DFT results

With PBE0-D3(BJ)//ωB97X-D3(BJ), we obtain for the gas-phase dissociative electron attachment e⁻ + NMe2Pr → (CH3)2NCHCH2CH3⁻ + H (parent molecule: N,N-dimethylpropylamine) (remark: not checked against measurements) a thermodynamic threshold (T = 0 K) of 4.10 eV.